Simulation summary

formula & system & theory & remark & lattice constant a [Å] & lattice constant b [Å] & lattice constant c [Å] \\
\hline
polar orthorhombic HfO$_{2}$ (space group Pca2₁) & (101) thin film under +1% biaxial strain & DFT-r2SCAN & not checked against measurements & 5.251 & 5.080 & 5.063 \\